First-principles data

When a Cl atom (bonded to Zr) of intact adsorbed ZrCl4 on amorphous HfO2 bearing 6.7 fluorine atoms per square nanometer (adsorbed at a surface density of 0.84 × 10¹⁴ per cm²) is calculated with HSE06 ΔSCF on r²SCAN+rVV10 geometries (remark: its lab check passed, but had no case like this; one small patch, and a learned potential made the glass; the surface is metastable, as it has a lower form; a bond of the surface opens), the Cl 2p3/2 BE (vs. E_vac of the adsorbate-free surface, one-point calibration to experiment) is 204.79 eV.